First-principles data

Formula & Case & Theory & D(E) averaged from about 0.2 eV below to about 0.2 eV above EF [states/eV per atom] & Largest local spin magnetic moment μ_spin [μB] \\
\hline
PtSi & (010) film, about 7 Å thick, with Ti for the outermost Pt & GGA-PBEsol & 0.730 & 0.000 \\